{"formula": "monoclinic HfO2", "sg": "P21/c", "case": "Lu on Hf's site, charge 0, spin 1/2, about C1 symmetry, nucleus: O with 2 Hf at 2.01 to 2.03 Å and 1 Lu at 2.24 Å, 2.85 Å from the atom with the most spin", "xc": "hybrid DFT (HSE06)", "remark": "a lower, rearranged state exists", "local p-channel spin population (PAW-sphere projection) [electrons]": 0.021}